Computed values

| compound | symmetry | case | functional | remark | result |
|---|---|---|---|---|---|
| HZO | Pc | substitutional Rh impurity at the Hf site (Rh_Hf), polar orthorhombic phase, Hf and Zr in alternate (001) planes, charge 0, spin 1/2, about C1 symmetry, nucleus: Zr with 7 O at 2.08 to 2.30 Å, 3.65 Å from the atom with the most spin | r²SCAN on HSE06 geometries | hardly checked against measurements for such a metal; the isotropic part lacks core polarization; in a test radical the isotropic part was over 25% off the all-electron value | axial hyperfine parameter b of ⁹¹Zr (defined by A∥ = a + 2b) -1.68 MHz |
| OH-terminated α-cristobalite SiO2(101) bearing 4.9 single Si–OH groups per square nanometer | - | C atom (in C2CoNO3; bonded to O and Co; one of 2 alike) of the adsorbed product of the step Co(CO)3(NO) → Co(CO)2(NO)* + CO, adsorbate coverage of 0.61 per nm² | r²SCAN ΔSCF on r²SCAN+rVV10 geometries | its lab check passed, but had no case like this; the product may have lower forms | C 1s binding energy (referenced to the vacuum level of the adsorbate-free surface, calibrated to one measured line) 292.77 eV |
| perovskite BaTiO3 with 1 La for Ba and 1 K for Ba in 8 formula units | - | lowest arrangement found, stress-free, space group Cm | PBEsol | not checked against measurements | calculated band gap 2.22 eV |
| cubic yttrium oxide | - | substitutional Ca impurity at the Y site (Ca_Y), Y site with 6 O ligands, mean bond length 2.28 Å, net spin moment 1 μB when the charge is 0 and 0 μB when it is -1 | r²SCAN | the same atoms are lower as another defect; depends on the cell's size; the host also self-traps holes; from an extrapolated curve; such barriers missed their lab check, and real ones can be far lower | ΔE_b for hole capture, q = -1 (classical, from potential energy curves along the configuration coordinate) 0.02 eV; Marcus-theory energy barrier to hole capture, initial charge -1 0.02 eV |
| cubic BN (F-43m) with Sn/(Sn+B) = 3.12% (2.7×10²¹ cm⁻³) | - | periodically doped with neutral impurities, r2SCAN cell parameters from before doping, excluding SOC | r²SCAN | the same calculation in HSE06 missed its lab check | calculated doping-induced change in the separation of the host-like conduction and valence band edges -0.183 eV |
| bare (100)-oriented copper surface | - | Cl atom (in Cl5Si2; bonded to Si; Cl-Si 2.09 Å; one of 2 alike) of reacted Si2Cl6 (split into Cl5Si2 (on Cu) and Cl (on Cu)), adsorbate coverage of 0.99 per nm² | r²SCAN+rVV10 | other products may be lower | height z (z = 0 at the top heavy atom of the adsorbate-free surface) 3.3 Å |
| silicon replacing hafnium paired with a vacancy of oxygen at the 180-degree domain wall on (100) in polar orthorhombic (Pca21) Hf0.5Zr0.5O2 | - | tetragonal pattern reversed, polar layers in registry, cation order in alternating planes along c, q = 0, defect at (0, 0, 0) and (0.25, -0.25, 0.25) in fractional coordinates of the non-polar parent cell, CN = 3 O site, 51 Å² of wall per defect, O goes through the cation plane during motion | r²SCAN+rVV10 | not checked against measurements | DW migration barrier, defect-free, same wall area 0.112 eV |
| hafnium oxide | Pca21 | defect pair of a substitutional C impurity at the O site and H in an interstitial position (C_O–H_i), q = +3, 3-coordinate O site, point group C1 | HSE06 at r²SCAN's lattice | - | H-C bond distance at the defect site 1.093 Å |
| bare (100) surface of ZrN | - | ordered monolayer of the carboxylic acid C11H5F17O2 (R-COOH → RCOO* + ½ H2, R = 1H,1H,2H,2H-perfluorodecyl), coverage 3.18 molecules nm⁻², 2 per surface cell | rev-vdW-DF2 | - | number of gauche defects in the tails 1 per cell; mean count of surface attachment bonds 2 per molecule; average adsorbate–substrate bond length d(O–Zr) 2.22 Å |
| trimolybdenum silicide | Pm-3n | substitutional Al impurity at the Si site (Al_Si) | PBEsol on r²SCAN geometries | not checked against measurements | Al impurity formation energy, referenced to bulk Al and bulk Si 0.46 eV |
| glassy GeS2 | - | reaction Ge-S + NH3 → Ge-NH2 + H-S of one molecule with one Ge-S bond, at a typical Ge–S–Ge linkage of 100°, breaking bond 2.22 Å, target Ge bonded to 4 S, leaving S to 2 Ge | PBE0-D3(BJ) on r²SCAN+rVV10 geometries | barely checked against measurements; a learned potential made the glass; other bonds change too; probably about 0.2 eV too low, to judge by coupled cluster on molecules; the highest of 2 saddles; includes the molecule's move from another atom, where it may react more easily | energy barrier relative to the most stable pre-reaction complex at the bond 1.23 eV |
| divanadium nitride | P-31m | Mg in an interstitial position (Mg_i) | optB86b-vdW on r²SCAN geometries | not checked against measurements; it pushes an atom of V off its site | E_sol(Mg) vs. bulk Mg 6.46 eV |
| amorphous In-Ga oxide (In:Ga = 1:2) | - | O atom (bonded to 1 In and 2 Ga; 3.09 Å from the defect) at an O vacancy (charge +2; the missing O was bonded to 2 In and 1 Ga; nearest metals In at 1.6 Å, Ga at 2.6 Å, In at 2.6 Å, Ga at 3.1 Å and Ga at 3.6 Å) | r²SCAN | not checked against measurements; a learned potential made the glass; includes a lasting rearrangement of the glass; without the cell's charged background, about 0.2 eV higher per unit of positive charge; with the core hole its sign may differ | initial-state O 1s core-level binding energy shift relative to the O average in the defect-free film 0.19 eV; O 1s binding energy shift in the initial-state approximation, relative to the same atom without the defect 0.49 eV |
| second intermediate in Si–O bond cleavage of SiF3-OSiF3 (SiO2 cluster model) by H3PO4 in water | - | 3 further explicit waters, etchant at 1 mol/L, associative path; at this point: adduct | ωB97M-V/SMD//B3LYP-D4 | - | WBI(Si–O_leaving) 0.55; q_IAO(central Si) 1.96 e; leaving O atom charge (IAO) -1.02 e |
| cubic lanthanum oxide | Ia-3 | substitutional N impurity at the O site (N_O) | HSE06 | not checked against measurements | zero-phonon line for electron capture in charge state 0 2.74 eV; lattice relaxation energy for electron capture by the 0 charge state 0.96 eV; average vibrational quantum for electron capture by a centre of charge 0 45 meV; lower bound to the Huang-Rhys S factor for electron capture at a centre in charge state 0 21.5; classical barrier for nonradiative electron capture in the 0 charge state 0.82 eV; PL band maximum ħω_max for radiative capture of a CBM electron in charge state 0 1.78 eV |
| clean (10-10) surface of AlN | - | O atom (bonded to C; one of 2 alike) of intact adsorbed W(CO)6, adsorbate coverage of 1.08 per nm² | r²SCAN on r²SCAN+rVV10 geometries | at best metastable, as a reacted form is lower; a bond of the surface opens | O Bader charge (ground state) -1.14 e; QTAIM charge of O in the presence of the core hole, including the hole's charge -0.68 e; extra electrons in the adsorbate's Bader volumes with the core hole relative to the ground state (overestimate of charge transfer) 0.27; max–min spread in initial-state O 1s chemical shifts among like atoms 0.12 eV |
| a parallel bilayer of H-WTe2 on SnS2 midway between AbC AbA and AbC BcB stacking | - | sites lettered from the bottom, anions in capitals, strained to a common lattice | HSE06-D3(BJ) on r²SCAN+rVV10 geometries | not checked against measurements; rough at this method's coarser settings | dipole potential step (upper vacuum relative to lower vacuum) 46.4 mV |
| TiSi | Pnma | Cr migration by the vacancy mechanism, on Ti's site, paired with a vacancy of Ti, axes b < c < a | PBEsol on r²SCAN geometries | - | magnetic moment of the chromium atom in the minimum-energy configuration 0.65 Bohr magnetons |
| gas-phase ion-pair formation e⁻ + HfBr(NMe2)2 → HfBr(NMe2)⁻ + NMe2⁺ (rearranged) + e⁻ | - | - | PBE0-D3(BJ)//ωB97X-D3(BJ) | not checked against measurements | 0 K thermochemical limit for the reaction 9.14 eV |
| Ga on Al's site near the interface of Al2O3 on Al0.25Ga0.75N(0001) | - | 4.8 Å into the amorphous Al2O3 from interface 1, the Ga face, (0001), of Al0.25Ga0.75N against Al2O3, at a site bonded to 4 O | HISS | one site in one model; the same calculation in HSE06 missed its lab check | effective correlation energy U (negative for negative-U behavior), charge state -1 -0.83 eV |
| Mo substituting for Si at the (113) twin boundary in C54 TiSi2 | - | 1.4 solute atoms per nm², with a the shortest axis and c the longest | LAK + Landauer transport | the same calculation in r2SCAN missed its lab check on pure metals' clean boundaries; may not be converged | additional specific resistance due to the solute 0.060 fΩ m²; RA product 1.72 fΩ m²; mean electron reflectance 51.1 %; G/A (Landauer) 0.2960 ×10¹⁵ S/m² |
| Si(110), with one H on each top Si atom | - | etch step (*Si)Si(OH)3 + H2O(g) + H2O(g) → *SiH + H2O(g) + Si(OH)4(g) (H2O breaking the last Si-Si back bond, with a second H2O as the proton's relay; once the site has reacted with 2 H2O), 1.25 nm² cell | r²SCAN+rVV10 | not checked against measurements | energy change on co-adsorbing the two unreacted molecules (negative means bound) -1.06 eV |
| aluminum arsenide | F-43m | In_Al at the As core of the 30° Shockley partial dislocation, Burgers vector 1/6⟨112⟩, line along ⟨110⟩, glide plane (111), core structure: glide set, with its core atoms paired along the line, one defect per 16.1 Å of line | HSE06 on r²SCAN geometries | the same calculation in r2SCAN missed its lab check in Si | segregation energy to the dislocation for charge state 0, sign chosen so that positive means attraction 0.19 eV |
| GaSb | F-43m | interstitial Li at the antiphase boundary on (110), charge +1, relative to its lowest site in the bulk | HSE06 on r²SCAN geometries (VASP) | not checked against measurements | relative energy of the site adjacent to 3 Ga and 1 Sb atoms at a distance of 1.1 Å from the middle of the fault 0.011 eV; relative energy of the site adjacent to 4 Ga and 6 Sb atoms at a distance of 3.2 Å from the middle of the fault -0.049 eV |
| rock-salt-structured CaO with Ca-site Be substitution (4 in 16 f.u.) | - | single stress-free SQS cell, P1, axes a_pc ≤ b_pc ≤ c_pc | PBEsol on r²SCAN+rVV10 geometries | not checked against measurements | a-axis Born effective charge averaged over the Be atoms 1.73 e; average Be Born charge Z* parallel to b 1.73 e; mean cc component of the Born effective charge tensor of Be 1.47 e; a-axis Born effective charge averaged over the Ca atoms 2.31 e; average Ca Born charge Z* parallel to b 2.33 e; mean cc component of the Born effective charge tensor of Ca 2.32 e |
| Nb-O bond breaking by HF(aq) plus H3O⁺(aq) in Nb2O5 modeled as a NbO(OH)2-ONbO(OH)2 cluster | - | 3 additional explicit water molecules, 1 M preassociated etchant, incoming ligand binds to the metal first | PBE0-D3(BJ)/SMD//B3LYP-D4 | this method missed its lab check; the change with temperature is unreliable; the metal has fewer neighbors than in many solids, so may react far more easily than its film; the metal may hold too few waters; ωB97M-V's barriers on metals are below measured ones; forms with a further bridge, which can be much lower, were left out | log10(k_Eyring/s⁻¹) per bond at 80 °C with 1 mol/L pre-associated etchant 7.9 |
| hydroxylated m-ZrO2(-111) at a bridging OH coverage of 4.5 nm⁻² | - | Cl atom (in Cl2Hf; bonded to Hf, and to Zr of the surface) of the adsorbed product of the step O-H* + O-HfCl3* → (O)2HfCl2* + HCl (earlier: HfCl4 binds at O-H and loses Cl as HCl), adsorbate coverage of 0.75 per nm² | r²SCAN ΔSCF on r²SCAN+rVV10 geometries | not checked against measurements; the product may have lower forms | ΔBE(Cl 2p3/2) vs. Cl bonded to Hf in HfCl4(g) -2.92 eV; initial-state contribution to the Cl 2p3/2 core-level shift relative to Cl bonded to Hf in gas-phase HfCl4 -1.70 eV; screening contribution to the Cl 2p3/2 binding energy shift with respect to Cl bound to Hf in gaseous HfCl4 -1.22 eV |
| forward step from cyclo[CCH2CH2CHCHCH2CH2CH]* to cyclo[CCH2CHCHCHCH2CH2CH]* + H* on the Al/Cu-terminated (101) surface of θ-CuAl2 | - | - | rev-vdW-DF2 | not checked against measurements | reaction energy with each species adsorbed separately 0.05 eV |
| one fluorine atom introduced into the amorphous Ir45Ta55 structure | - | one cell, most stable site, distances to neighboring Ta atoms 2.13, 2.22 and 2.22 Å, without ZPE correction | PBEsol on rescaled r²SCAN geometries | not checked against measurements; a site's energy may be too low, if the glass itself settled; a most stable site has a host atom moved to another place, and a lower one may have been missed; a learned potential made the glass | lowest site solution energy per atom referenced to gaseous F2 -2.33 eV |
| uncovered (110) surface of GeO2 with the rutile structure | - | ordered monolayer of the thiol C6H6S (R-SH → RS* + H*, R = phenyl, H* on a surface anion) | r²SCAN+rVV10 on rev-vdW-DF2 geometries | not checked against measurements; sensitive to the slab's thickness; a small difference, which magnifies errors | differential reaction energy per molecule from 2.80 to 3.74 molecules/nm² (negative = favorable) -0.3 eV |
| amorphous In-Ga-Zn oxide (In:Ga:Zn = 10:1:1) | - | In atom (bonded to 5 O; 3.63 Å from the defect) at an O vacancy holding one H (charge -1; as H on metal; the missing O was bonded to 4 In; nearest metals In at 2.0 Å, In at 2.0 Å, In at 2.5 Å, In at 2.5 Å and Zn at 3.4 Å) | LAK on r²SCAN geometries | such values missed their lab check, which had only other elements; a learned potential made the glass; it may ionize in a larger cell; metals trap two of the electrons, and in HSE06 such forms are almost never as stable as charge +1 | indium-115 quadrupolar coupling C_Q 101 MHz |
| SiI4* → SiI3* + I* on Si/Ti-terminated Ti5Si3(0001) | - | - | harmonic transition-state theory on rev-vdW-DF2 | this method missed its lab check on barriers; the program warned about an electronic state; an earlier saddle may be higher; it probably has a faster way to split; no saddle, and the path may rise further | log10(k_f/s⁻¹) at 200 °C 12.2; log10(k_f/s⁻¹) at 300 °C 12.2; log10(k_f/s⁻¹) at 400 °C 12.2; log10 of the backward rate constant in site⁻¹ s⁻¹ at 300 °C and unit coverages -18.1; log10 of the probability of reaction per surface impingement from the gas at 300 °C 0.0 |